compound  space group  functional  remark  result
Kurrol's salt (sodium metaphosphate)  P21/c  r2SCAN shifted to the HSE06 gap  -  energy at which direct absorption first reaches 1 per micrometre 7.94 eV; calculated absorption onset energy minus bandgap 0.87 eV; energy at which direct absorption first reaches 10 per micrometre 8.94 eV; optical absorption coefficient for vertical transitions at a wavelength of 589 nm 0.00 per μm; η_max of an ideal 0.5 μm thick solar cell (direct transitions only) 0.0 %
LaPt3P  P4mm  DFT-r2SCAN  -  small-sphere absorption in water over the 400–700 nm range 17 μm²/μm³; small-sphere absorption in water over the 700–1350 nm range 5.0 μm²/μm³
Y3Ir2PtIn2Sn  Amm2  DFT-r2SCAN  -  average Bader volume per Y atom 15.0 Å^3; average Bader volume per Ir atom 28.9 Å^3; average Bader volume per Pt atom 25.2 Å^3; average Bader volume per In atom 20.9 Å^3; average Bader volume per Sn atom 21.9 Å^3
Sc4Ag2ZnIn  R-3m  DFT-r2SCAN  -  D(EF) 0.66 per eV per atom
K4TlNp3O12  Im-3m  r2SCAN+U  -  orbital-resolved DOS at EF for Tl 6s (eV⁻¹ per Tl atom) 0.16; orbital-resolved DOS at EF for Tl 6p (eV⁻¹ per Tl atom) 0.00; orbital-resolved DOS at EF for Np 6d (eV⁻¹ per Np atom) 0.004; orbital-resolved DOS at EF for Np 5f (eV⁻¹ per Np atom) 0.069; orbital-resolved DOS at EF for O 2p (eV⁻¹ per O atom) 0.005
KLiMnBr6  P312  r2SCAN+U+rVV10  -  average Bader volume per K atom 22.1 Å^3; average Bader volume per Li atom 3.6 Å^3; average Bader volume per Mn atom 9.8 Å^3; average Bader volume per Br atom 38.2 Å^3
Y4Zn3Al  Pmmm  DFT-r2SCAN  -  formation energy from the elements -0.4 eV per atom
RbBeInF6  P21/m  r2SCAN shifted to the HSE06 gap  -  refractive index at 589 nm in a direction 53° from the a axis 1.48; principal refractive index at 589 nm (axis inclined 29° to c) 1.48; refractive index nb at 589 nm 1.49
C5H5AuClNO  P-1  r2SCAN+rVV10  -  n(C 2p) per atom summed over filled states 2.6; centre of gravity of the occupied C 2p states with respect to the top of the valence band -5.24 eV; n(O 2p) per atom summed over filled states 4.1; centre of gravity of the occupied O 2p states with respect to the top of the valence band -6.01 eV; n(Cl 3p) per atom summed over filled states 5.6; centre of gravity of the occupied Cl 3p states with respect to the top of the valence band -2.28 eV
CaYRh2  Fm-3m  DFT-r2SCAN  -  atomic volume 20 Å3/atom
La2CuAl  P21/m  DFT-r2SCAN  -  small-sphere absorption in water over the 400–700 nm range 19 μm²/μm³; small-sphere absorption in water over the 700–1350 nm range 4.3 μm²/μm³
LaCrRuO6  P-1  r2SCAN+U  -  slope of Eg versus pressure -3.2 meV/GPa; calculated band gap volume deformation potential 0.47 eV; calculated volume deformation potential of the minimum direct band gap 0.27 eV; normalized volume derivative of the magnetic moment, (V/M)(dM/dV) 0.36; bulk modulus (K) 146 GPa
Tl2HgCl2  Cmcm  r2SCAN+rVV10  -  distance to the convex hull 62 meV atom⁻¹; cohesive energy of the solid 2.52 eV per atom; mass density 7.96 g cm⁻³; DFT+SOC formation energy -0.830 eV per atom
C20H12CuN2O4  P21/c  r2SCAN+rVV10 shifted to the HSE06 gap  -  static refractive index n(0) 1.76; clamped-ion dielectric permittivity ε(∞) 3.10; n at 589 nm 1.81; optical birefringence (λ → ∞) 0.288; birefringence at 589 nm 0.316; Abbe number 21
CaAg2Ge2  P4/nmm  DFT-r2SCAN  -  intensity reflection coefficient at 450 nm 38 %; intensity reflection coefficient at 550 nm 51 %; intensity reflection coefficient at 633 nm 68 %; intensity reflection coefficient at 650 nm 70 %
NaTlB2Cl8  R-3  r2SCAN shifted to the HSE06 gap+SOC  -  energy at which direct absorption first reaches 1 per micrometre 5.98 eV; calculated absorption onset energy minus bandgap 0.12 eV; energy at which direct absorption first reaches 10 per micrometre 5.98 eV; optical absorption coefficient for vertical transitions at a wavelength of 589 nm 0.00 per μm; η_max of an ideal 0.5 μm thick solar cell (direct transitions only) 0.0 %
BaNiZn4  Immm  DFT-r2SCAN  -  D(EF) 0.46 per eV per atom
ScMn6Sn4Ge2  Amm2  DFT-r2SCAN  -  total DOS at the Fermi energy calculated with SOC 0.42 per eV per atom
MnPd6Zn5  Cmmm  DFT-r2SCAN  -  second-order elastic constant C44 91.2 GPa; second-order elastic constant C55 83.7 GPa; second-order elastic constant C66 74.2 GPa
WMo3Se2S6  P-6m2  r2SCAN+rVV10  -  calculated smallest direct gap 0.99 eV; calculated band gap including spin-orbit coupling 0.80 eV
Ba2Cu3ScO6  P4/mmm  DFT-r2SCAN  -  mh* (ab plane) 2.2 m_0
Ni3CuBe2  P4/mmm  DFT-r2SCAN  -  average interband contribution to Im(ε) in the 800–2500 nm range 38
Nb2VTe4  C2/m  DFT-HSE06  -  calculated band gap Eg 0.0 eV
Ba2ZnGa2  Immm  DFT-r2SCAN  -  intensity reflection coefficient at 450 nm 41 %; intensity reflection coefficient at 550 nm 48 %; intensity reflection coefficient at 633 nm 48 %; intensity reflection coefficient at 650 nm 48 %
Hf3MnAl3Si2  P-62m  DFT-r2SCAN  -  free-carrier plasma frequency 1.93 eV; rms Fermi velocity ⟨v_F²⟩^(1/2) 2.56 ×10⁵ m/s; λ × ρ0 36.8 ×10⁻¹⁶ Ω m²; min. plasma freq. 1.78 eV; ωp,max 2.19 eV; ρλ product along the best axis 26.5 ×10⁻¹⁶ Ω m²
LaAgGa6  P4/mmm  DFT-r2SCAN  metallic, and in good metals electrons carry most of the heat  electronic heat conductivity λe at 300 K by the Wiedemann–Franz–Lorenz law 34 W/(m·K); bulk modulus divided by modulus of rigidity 2.11; longitudinal wave velocity 4.24 km s⁻¹; transverse acoustic velocity 2.29 km s⁻¹; average sound velocity 2.55 km s⁻¹; Debye temp. 281 K; theoretical minimum κL 0.67 W/(m·K)
GeTaS2  P63/mmc  DFT-r2SCAN  -  D(EF) 0.30 per eV per atom
La4AgIn  P4/mmm  DFT-r2SCAN  -  n(In 5s) per atom summed over filled states 1.2; barycentre of the filled part of the In 5s band referenced to the Fermi energy -5.34 eV; n(In 5p) per atom summed over filled states 1.9; barycentre of the filled part of the In 5p band referenced to the Fermi energy -1.43 eV
RbAs2Se4  P-1  r2SCAN+rVV10  -  distance to the convex hull 5 meV atom⁻¹; cohesive energy of the solid 3.00 eV per atom; mass density 4.77 g cm⁻³
Ca2PdGa  P21/m  DFT-r2SCAN  -  zz component of the Pd electric-field-gradient tensor in its principal axis system -6.64 ×10²¹ V/m²; asymmetry parameter η of the Pd EFG tensor 0.34; modulus of the palladium nuclear quadrupole coupling e²Qq/h 106 MHz; highest-frequency Pd NQR line 31.1 MHz; zz component of the Ga electric-field-gradient tensor in its principal axis system 3.41 ×10²¹ V/m²; asymmetry parameter η of the Ga EFG tensor 0.13
Sc6C2NSe3  C2/m  DFT-r2SCAN  -  D(EF) 0.22 per eV per atom
BiInTe3  P21/m  r2SCAN+rVV10  -  formation energy from the elements -0.2 eV per atom